## a shorted capacitor of polar (Pca21) Hf0.5Zr0.5O2 (001) between W(110) electrodes, 8 cation planes thick, ordered alloy, bcc W strained to fit the film, abrupt single-domain model, polarization counted from cubic fluorite, with Pt in place of the metal of the electrode's first plane at its top interface, polarized away from the top interface
r2SCAN+rVV10 results
remark: not checked against measurements; an electrode reconstructed
out-of-plane polarization in the film's middle as a share of the bulk's: 96 %

## a shorted capacitor of polar (Pca21) Hf0.5Zr0.5O2 (001) between Ta-ended TaN(111) electrodes, 8 cation planes thick, ordered alloy, rock-salt TaN strained to fit the film, abrupt single-domain model, polarization counted from cubic fluorite, with 1/2 O added and 1/2 H added for each outermost cation at its top interface, polarized away from the top interface
r2SCAN+rVV10 results
remark: not checked against measurements; an electrode reconstructed
out-of-plane polarization in the film's middle as a share of the bulk's: 124 %